Computed values

According to r2SCAN+rVV10, the reaction O-Ni(dmamp)* + H2O → O-Ni(OH)* + Hdmamp (co-reactant's ligand exchange; following O-H* + Ni(dmamp)2 → O-Ni(dmamp)* + Hdmamp; the grafted Ni is bonded to one O and one OH of the surface; dmamp = 1-dimethylamino-2-methyl-2-propoxo) on SiO₂(101) surface (α-cristobalite) bearing 4.9 OH/nm² as single silanols (1.63 nm² supercell) (remark: the reference surface isn't in its lowest form; the reference surface relaxed to a lower form) has a d(H–O) at the TS (bond formed) of 1.16 Å, a d(Ni–O) at the TS (bond formed) of 1.90 Å, a R(O-H) in the transition-state geometry, bond broken of 1.29 Å, a R(Ni-O) in the transition-state geometry, bond broken of 1.86 Å, a R(Ni-N) in the transition-state geometry, bond broken of 1.91 Å and a lower bound on the TS imaginary frequency of 959 cm⁻¹.
According to r2SCAN+rVV10, the reaction O-H* + Ti(OiPr)4 → O-Ti(OiPr)3* + iPrOH (first ligand exchange) on wurtzite ZnO(101̄0) surface, hydroxylated to 3.0 terminal OH nm⁻² and 3.0 bridging OH nm⁻², with 3.0 H₂O nm⁻² (1.34 nm² supercell) (remark: crowded by its periodic images) has a d(H–O) at the TS (bond formed) of 1.12 Å, a d(Ti–O) at the TS (bond formed) of 2.01 Å, a R(O-H) in the transition-state geometry, bond broken of 1.34 Å, a R(Ti-O) in the transition-state geometry, bond broken of 2.07 Å and a lower bound on the TS imaginary frequency of 84 cm⁻¹.
According to r2SCAN+rVV10, the reaction N-H* + Ti(OiPr)4 → N-Ti(OiPr)3* + iPrOH (first ligand exchange) on AlN(101̄0) with every surface Al capped by one NH₂ and every surface N by one H (cell area 0.93 nm²) (remark: crowded by its periodic images) has a TS bond length of the new H-O bond of 1.15 Å, a TS bond length of the new Ti-N bond of 2.15 Å, a saddle-point distance R(N···H) of the bond broken in the reaction of 1.37 Å, a saddle-point distance R(Ti···O) of the bond broken in the reaction of 2.50 Å and a TS imaginary frequency (lower bound) of 624 cm⁻¹.
According to r2SCAN+rVV10, the reaction N-H* + SiMe2(OMe)2 → N-SiMe2(OMe)* + MeOH (first ligand exchange) on β-Si₃N₄(0001) with NH₂ at 6.0 × 10¹⁴ cm⁻² and NH at 6.0 × 10¹⁴ cm⁻² (cell area 1.50 nm²) has a TS bond length of the new H-O bond of 1.34 Å, a TS bond length of the new Si-N bond of 1.82 Å, a saddle-point distance R(N···H) of the bond broken in the reaction of 1.17 Å, a saddle-point distance R(Si···O) of the bond broken in the reaction of 2.25 Å and a TS imaginary frequency (lower bound) of 585 cm⁻¹.